Simulation summary

Zr5Te4 (space group I4/m) | DFT (r2SCAN) | plasma frequency along the a axis: 2.5 eV | c-axis plasma frequency: 2.4 eV
C1 Nb2 (space group Pnma, No. 62) | DFT (r2SCAN) | plasma frequency along the a axis: 2.1 eV | ħω_p,b: 2.1 eV | c-axis plasma frequency: 2.5 eV
D022 NbPd3 | DFT (r2SCAN) | ħΩ_p: 4.5 eV | rms Fermi velocity √⟨v_F²⟩: 0.51 ×10⁶ m/s | electronic density of states N(EF) for both spin directions: 0.45 per eV per atom | λ: 0.25 | transport e-ph coupling strength (λtr): 0.24 | phonon energy at which the cumulative transport electron-phonon coupling reaches half its total: 18 meV
anti-Th3P4-type La4Sb3 | DFT (r2SCAN) | ħΩ_p: 2.1 eV | rms Fermi velocity √⟨v_F²⟩: 0.21 ×10⁶ m/s | electronic density of states N(EF) for both spin directions: 1.20 per eV per atom | λ: 0.69 | transport e-ph coupling strength (λtr): 0.71 | phonon energy at which the cumulative transport electron-phonon coupling reaches half its total: 9.4 meV
Ir3 V1 Y2 (space group R-3m, No. 166) | PBEsol + SOC | plasma frequency along the a axis: 3.7 eV | c-axis plasma frequency: 4.7 eV
Pu1 Si2 (space group P6/mmm, No. 191) | DFT (PBEsol) | plasma energy of the carriers of each spin: 1.3 eV | density of states at the Fermi level per spin: 0.97 per eV per atom | electron–phonon coupling constant λ for each spin channel: 0.12 | transport EPC parameter in each spin channel: 0.18
B2 PrMg | DFT (r2SCAN) | ħΩ_p: 3.5 eV | rms Fermi velocity √⟨v_F²⟩: 0.36 ×10⁶ m/s | electronic density of states N(EF) for both spin directions: 1.10 per eV per atom | λ: 0.55 | transport e-ph coupling strength (λtr): 0.63 | phonon energy at which the cumulative transport electron-phonon coupling reaches half its total: 8.8 meV
Te3 Y4 Zn1 (space group Cmmm, No. 65) | DFT (r2SCAN) | ħΩ_p: 2.4 eV | rms Fermi velocity √⟨v_F²⟩: 0.45 ×10⁶ m/s | electronic density of states N(EF) for both spin directions: 0.32 per eV per atom | λ: 0.19 | transport e-ph coupling strength (λtr): 0.21 | phonon energy at which the cumulative transport electron-phonon coupling reaches half its total: 14 meV
B2 Cr1 Ta2 (space group P4/mbm, No. 127) | PBEsol + SOC | ħΩ_p: 2.4 eV | rms Fermi velocity √⟨v_F²⟩: 0.31 ×10⁶ m/s | logarithmic moment ωln of the Eliashberg function: 29 meV | ħω̄_2: 39 meV | λ⟨ω²⟩: 220 meV² | λ-weighted median phonon energy: 32 meV
In2 Ir3 Ti2 (space group R-3m, No. 166) | DFT (r2SCAN) | ħΩ_p: 3.7 eV | rms Fermi velocity √⟨v_F²⟩: 0.48 ×10⁶ m/s | logarithmic moment ωln of the Eliashberg function: 14 meV | ħω̄_2: 19 meV | λ⟨ω²⟩: 93 meV² | λ-weighted median phonon energy: 14 meV
O1 Sc2 Y2 (space group P4/mmm, No. 123) | DFT (r2SCAN) | ħΩ_p: 3.4 eV | rms Fermi velocity √⟨v_F²⟩: 0.30 ×10⁶ m/s | logarithmic moment ωln of the Eliashberg function: 14 meV | ħω̄_2: 17 meV | λ⟨ω²⟩: 170 meV² | λ-weighted median phonon energy: 14 meV
Rh4 Sc5 Si10 (space group P4/mbm, No. 127) | DFT (PBEsol) | ħΩ_p: 3.0 eV | rms Fermi velocity √⟨v_F²⟩: 0.36 ×10⁶ m/s | logarithmic moment ωln of the Eliashberg function: 14 meV | ħω̄_2: 19 meV | λ⟨ω²⟩: 290 meV² | λ-weighted median phonon energy: 15 meV
Rh7 Sn6 Y4 (space group Im-3m, No. 229) | DFT (r2SCAN) | ħΩ_p: 2.9 eV | rms Fermi velocity √⟨v_F²⟩: 0.34 ×10⁶ m/s | logarithmic moment ωln of the Eliashberg function: 14 meV | ħω̄_2: 16 meV | λ⟨ω²⟩: 86 meV² | λ-weighted median phonon energy: 14 meV
La1 Rh1 (space group Cmcm, No. 63) | DFT (r2SCAN) | ħΩ_p: 3.0 eV | rms Fermi velocity √⟨v_F²⟩: 0.51 ×10⁶ m/s | electronic density of states N(EF) for both spin directions: 0.33 per eV per atom | λ: 0.23 | transport e-ph coupling strength (λtr): 0.23 | phonon energy at which the cumulative transport electron-phonon coupling reaches half its total: 9.2 meV
ErAl2Ge2 (space group P-3m1) | DFT (r2SCAN) | ħΩ_p: 5.0 eV | rms Fermi velocity √⟨v_F²⟩: 0.84 ×10⁶ m/s | logarithmic moment ωln of the Eliashberg function: 15 meV | ħω̄_2: 21 meV | λ⟨ω²⟩: 140 meV² | λ-weighted median phonon energy: 14 meV
Er1 Ga4 Ni1 (space group Cmcm, No. 63) | DFT (r2SCAN) | plasma frequency along the a axis: 5.7 eV | ħω_p,b: 3.7 eV | c-axis plasma frequency: 5.1 eV
PdAu2Zn2 (space group R-3m) | DFT (r2SCAN) | ħΩ_p: 6.9 eV | rms Fermi velocity √⟨v_F²⟩: 1.19 ×10⁶ m/s | logarithmic moment ωln of the Eliashberg function: 6.5 meV | ħω̄_2: 11 meV | λ⟨ω²⟩: 35 meV² | λ-weighted median phonon energy: 6.4 meV
Ca1 Ni2 Zn3 (space group P6/mmm, No. 191) | DFT (r2SCAN) | ħΩ_p: 4.6 eV | rms Fermi velocity √⟨v_F²⟩: 0.47 ×10⁶ m/s | logarithmic moment ωln of the Eliashberg function: 16 meV | ħω̄_2: 18 meV | λ⟨ω²⟩: 100 meV² | λ-weighted median phonon energy: 17 meV
Al1 Pt1 Tm1 (space group Pnma, No. 62) | DFT (r2SCAN) | ħΩ_p: 3.8 eV | rms Fermi velocity √⟨v_F²⟩: 0.51 ×10⁶ m/s | electronic density of states N(EF) for both spin directions: 0.40 per eV per atom | λ: 0.35 | transport e-ph coupling strength (λtr): 0.34 | phonon energy at which the cumulative transport electron-phonon coupling reaches half its total: 11 meV
Dy1 Rh2 Si2 (space group I4/mmm, No. 139) | DFT (r2SCAN) | ħΩ_p: 4.4 eV | rms Fermi velocity √⟨v_F²⟩: 0.52 ×10⁶ m/s | logarithmic moment ωln of the Eliashberg function: 22 meV | ħω̄_2: 30 meV | λ⟨ω²⟩: 310 meV² | λ-weighted median phonon energy: 20 meV
YRhAl (space group Pnma) | DFT (r2SCAN) | plasma frequency along the a axis: 3.8 eV | ħω_p,b: 4.6 eV | c-axis plasma frequency: 2.1 eV
Nb2 Te1 (space group P4/nmm, No. 129) | DFT (r2SCAN) | ħΩ_p: 2.3 eV | rms Fermi velocity √⟨v_F²⟩: 0.22 ×10⁶ m/s | electronic density of states N(EF) for both spin directions: 0.93 per eV per atom | λ: 1.07 | transport e-ph coupling strength (λtr): 1.14 | phonon energy at which the cumulative transport electron-phonon coupling reaches half its total: 12 meV
Rh2 Sm3 (space group R-3, No. 148) | DFT (r2SCAN) | plasma frequency along the a axis: 1.9 eV | c-axis plasma frequency: 2.0 eV
Mo3 Nb2 Ta1 (space group P4/mmm, No. 123) | PBEsol + SOC | plasma frequency along the a axis: 8.1 eV | c-axis plasma frequency: 7.3 eV